Q: What does r2SCAN+rVV10 give for KPtSe2 (I4/mmm, No. 139)?
A: The calculated band gap E_g is 0.0 eV.

Q: What does DD-RSH-CAM with spin-orbit coupling give for Os2SiZr (Fm-3m, No. 225)?
A: The calculated band gap E_g is 0.6 eV.

Task: estimate the r2SCAN+rVV10 result for CaHf2O6Sr (R3, No. 146).
Answer: calculated band gap E_g 5.0 eV

Q: What does r²SCAN give for NiPt3W2 (Cm, No. 8)?
A: The calculated band gap E_g is 0.0 eV.